{"compound": "cubic Ni13Zn3", "space_group": "Im-3m, No. 229", "method": "r2SCAN", "magnetic moment per atom [Bohr magnetons per atom]": 0.5}